Compound	Symmetry	Method	Remark	Formation energy [eV atom⁻¹]
barytocalcite BaC<sub>2</sub>CaO<sub>6</sub>	-	r2SCAN+D3(BJ)-ATM	doubtful: it includes the strain energy of another functional's geometry	-2.49
Cd<sub>2</sub>HgS<sub>3</sub>Se<sub>3</sub>Zn<sub>3</sub>	Cm	r2SCAN	-	-0.73